Task: estimate the binary-encounter-Bethe (BEB) theory on G0W0 levels//ωB97X-D3(BJ) result for gaseous InH2(NHtBu) (name: (tert-butylamido)dihydridoindium) (remark: not checked against measurements).
Answer: electron-impact TICS at 70 eV 19.7 Å², electron-impact TICS at 100 eV 19.2 Å², electron-impact TICS at 200 eV 15.3 Å², electron-impact TICS at 500 eV 9.11 Å² and electron-impact TICS at 1000 eV 5.57 Å²

Q: What does CCSD(T)//ωB97X-D3(BJ) give for the gas-phase dissociative ionization e⁻ + ZnHPh → ZnH⁺ + Ph + 2 e⁻ (remark: not checked against measurements)?
A: The minimum energy thermochemically required for the reaction at 0 K is 11.57 eV.

Task: estimate the DD-r2SCAN result for the N_{i}–P_{Si} complex in 4H-SiC (in its lowest form at each charge) (remark: its two charges lie on unlike sites or axes; not checked against measurements).
Answer: ε(0/+) − Ev 1.73 eV, pressure coefficient of the (+1/0) transition level relative to the valence band maximum -4 meV/GPa and pressure coefficient of the depth of the (+1/0) charge transition level below the conduction band edge 7 meV/GPa

Q: What does G0W0@ωB97X-D3(BJ)//ωB97X-D3(BJ) give for gaseous Ni(CO)3(OH2) (name: aquatricarbonylnickel) (remark: not checked against measurements)?
A: The EB of occupied level 1 (numbered from the HOMO, degenerate levels grouped) is 7.7 eV, the EB of occupied level 2 (numbered from the HOMO, degenerate levels grouped) is 7.8 eV, the EB of occupied level 3 (numbered from the HOMO, degenerate levels grouped) is 8.5 eV, the EB of occupied level 4 (numbered from the HOMO, degenerate levels grouped) is 13.7 eV, the EB of occupied level 5 (numbered from the HOMO, degenerate levels grouped) is 14.5 eV and the EB of occupied level 6 (numbered from the HOMO, degenerate levels grouped) is 15.5 eV.

Task: estimate the r2SCAN+rVV10 result for a 3-atom antimony cluster supported on monolayer SnS2 in the 1T phase (unreacted with the surface) (remark: this method missed its lab check).
Answer: energy difference between heaped or upright and flat-lying structures (former minus latter) 1.01 eV

Task: estimate the optB88-vdW//rev-vdW-DF2 result for SiH3Cl(ads) → SiH2Cl(ads) + H(ads) on Si-terminated RhSi(011), MnP structure with axes b < a < c, at an F precoverage of 10.1 nm⁻² (1.58 nm² cell) (remark: the same calculation in rev-vdW-DF2 missed its lab check on clean surfaces' barriers; the layer has a lower arrangement that the search missed; the saddle has no imaginary mode on a rigid slab; the surface itself rearranges; counts from the reactant's rearranged layer; may include a further rebuilding of the surface; the saddle is mainly another motion than the bond's breaking; it binds differently on the clean surface).
Answer: coverage-induced shift of the transition-state energy from its clean-surface value, both relative to the gas phase -0.12 eV

Task: estimate the r2SCAN+rVV10 result for Mn_{i} in γ-InSe (R3m, No. 160).
Answer: net atomic charge of Mn from Bader analysis, defect charge state +2 1.22 e, net atomic charge of Mn from Bader analysis, defect charge state +1 1.13 e and net atomic charge of Mn from Bader analysis, defect charge state 0 1.11 e

Task: estimate the G0W0@ωB97X-D3(BJ)//ωB97X-D3(BJ) result for gaseous Rh(hfac)(cod) (name: (1,5-cyclooctadiene)(hexafluoroacetylacetonato)rhodium) (remark: not checked against measurements).
Answer: EB of occupied level 31 (numbered from the HOMO, degenerate levels grouped) 18.0 eV, EB of occupied level 32 (numbered from the HOMO, degenerate levels grouped) 18.3 eV, EB of occupied level 33 (numbered from the HOMO, degenerate levels grouped) 18.5 eV, EB of occupied level 34 (numbered from the HOMO, degenerate levels grouped) 19.9 eV, EB of occupied level 35 (numbered from the HOMO, degenerate levels grouped) 20.3 eV and EB of occupied level 36 (numbered from the HOMO, degenerate levels grouped) 20.8 eV

Task: estimate the rev-vdW-DF2 result for the decomposition CHCHCHCHCHCCHCH* → CHCHCCHCH* + CHCHCH* on CuAl(001) in its η2 phase (Al/Cu-terminated, axes b < c < a) (remark: the surface itself rearranges).
Answer: transition-state C–C bond length for the bond being broken 1.96 angstrom, magnitude of the imaginary vibrational wavenumber at the saddle point, slab kept rigid 418 cm-1, q_Bader(ads) at the TS -3.80 e and zero-point vibrational energy correction to the forward reaction barrier -0.07 eV

Task: estimate the r2SCAN on HSE06 geometries result for Hg on Hf's site in monoclinic HfO2 (P21/c) (charge -1, spin 1/2, about C1 symmetry, nucleus: O with 3 Hf at 2.14 to 2.21 Å and 1 Hg at 2.21 Å, 4.36 Å from the atom with the most spin) (remark: in a test radical the isotropic part was over 25% off the all-electron value).
Answer: isotropic ¹⁷O HFCC -33.8 MHz and ¹⁷O dipolar hyperfine coupling T (A∥ = a_iso + 2T) -17.8 MHz

Q: What does binary-encounter-Bethe (BEB) theory on G0W0 levels//ωB97X-D3(BJ) give for gaseous MnCp(CO)(CNMe) (name: carbonyl(cyclopentadienyl)(methyl isocyanide)manganese) (remark: not checked against measurements; a ground state's spin is unsure)?
A: The electron-impact TICS at 50 eV is 25.6 Å², the electron-impact TICS at 70 eV is 27.4 Å², the electron-impact TICS at 100 eV is 27.0 Å², the electron-impact TICS at 200 eV is 22.2 Å², the electron-impact TICS at 500 eV is 13.4 Å² and the electron-impact TICS at 1000 eV is 8.26 Å².

Task: estimate the TASK result for the arsenic vacancy near the interface between HfO2 and In-terminated InAs(001) (8.1 Å into the InAs from interface 1, the upper cation-terminated (001) face of InAs against HfO2, at a site bonded to 4 In) (remark: one site in one model; shallow levels aren't counted).
Answer: equilibrium trap charge state with the Fermi level at Ev of InAs 1 e and stable charge state at the CBM of InAs -1 e

Q: What does r2SCAN-D4//ωB97X-D3(BJ) give for the reactant-side complex (gas-phase protolysis, Ga(CH3O)F2 + CH3OH → Ga(CH3O)2F + HF) (singlet) (remark: not checked against measurements)?
A: The ΔH_298 with respect to the isolated reactants is -106.0 kJ mol⁻¹.

Q: What does r2SCAN on r2SCAN+rVV10 geometries give for the reaction Si-C + HBr → Si-Br + H-C of one molecule with one Si-C bond in amorphous Si40C44H60 (SiC:H, [H] = 42 at.%) (at one 1.88 Å bond picked as typical, with the attacked Si bonded to 3 C and 1 Si, and the leaving C to 2 H and 2 Si at angles of 101°, 113° and 116° to the bond) (remark: barely checked against measurements; the glass is a bond-switching model; other bonds change too; probably about 0.2 eV too low, to judge by coupled cluster on molecules; a higher saddle may lie on the way)?
A: The ΔE‡ (relative to the separated gas molecule and glass) is 2.51 eV and the ΔE‡ relative to the molecule's lowest minimum beside the bond is 0.49 eV.

Task: estimate the HSE06 result for H_{S} in zinc-blende ZnS (F-43m, No. 216) (remark: the host's gap may be too narrow; this method missed its lab check).
Answer: ε(−/+) − Ev 2.55 eV and Ec − ε(−/+) 0.82 eV

Q: What does rev-vdW-DF2 give for the band of the antisymmetric Ge-H stretch of GeH3 bonded to Ge (4 modes per cell) at the reacting site after the step Ge2H6(g) → GeH3* + GeH3* (at the two atoms of one dimer (bare Ge and bare Ge)) on otherwise H-terminated Ge(001)-2×1 (2.6 nm² cell) (remark: the product may have lower forms)?
A: The harmonic vibrational frequency (intensity-weighted average) is 2064 cm-1.